Calculated properties

| Compound | Functional | Remark | hcp-hollow energy minus fcc-hollow energy [eV] |
|---|---|---|---|
| single W adatom on Pt(111) covered by one pseudomorphic Ru layer | GGA-PBEsol | the added element's arrangement is assumed | -0.128 |